Calculated properties

[r2SCAN ΔSCF on r2SCAN+rVV10 geometries] bare β-Si3N4(0001), surface Si atom (bonded to 3 N, and to O of the adsorbate; 0.3 Å below the adsorbate-free surface's top heavy atom) beside intact adsorbed Ti(OiPr)4, coverage 0.67 per nm² (remark: its lab check passed, but had no case like this; the surface is metastable, as it has a lower form): core-level Si 2p3/2 binding energy (from the vacuum level of the adsorbate-free surface, calibrated to one measured line) = 107.65 eV, core-level Si 2p3/2 binding-energy shift (relative to the substrate's own line) = 0.84 eV, initial-state part of the Si 2p3/2 shift (relative to the substrate's own line) = 0.82 eV, final-state (screening) part of the Si 2p3/2 shift (relative to the substrate's own line) = 0.02 eV
[HSE06 ΔSCF on r2SCAN+rVV10 geometries] bare Si0.5Ge0.5(100), with buckled dimers (p(2×2)), surface Si atom (bonded to 3 Ge, and to Cl of the adsorbate; 0.5 Å below the adsorbate-free surface's top heavy atom) beside reacted SiCl4 (split into Cl3Si (on Ge) and Cl (on Si)), coverage 0.82 per nm² (remark: its lab check passed, but had no case like this; one random arrangement of the alloy; other products may be lower): core-level Si 2p3/2 binding energy (from the vacuum level of the adsorbate-free surface, calibrated to one measured line) = 105.08 eV, core-level Si 2p3/2 binding-energy shift (relative to the substrate's own line) = 0.85 eV